According to DFT-r2SCAN, a substitutional vanadium impurity at the Ta site in tantalum carbide TaC (Fm3̄m) (rich limits set by the pure elements or spontaneous vacancies, ignoring other compounds) (remark: not checked against measurements) has a solution energy of V under Ta-rich conditions, relative to bulk V of -0.51 eV and a solution energy of V under C-rich conditions, relative to bulk V of -1.14 eV. At the RPBE//rev-vdW-DF2 level, NHN(a) → NH(a) + N(a) on the Rh(100) facet shows a barrier height from the adsorbed reactant to the transition state of 0.82 eV.